The (100) facet of TiCu4 in I4/m (8.7 Å thick film) was studied in OFR2 (remark: doubtful: it includes the strain energy of another functional's geometry), where its γ_surf equals 2.25 J/m².
The (110) facet of LaYPdCu in F-43m (7.5 Å thick film) was studied in HSEsol+SOC (remark: doubtful: it includes the strain energy of another functional's geometry), where its γ_surf equals 1.01 J/m².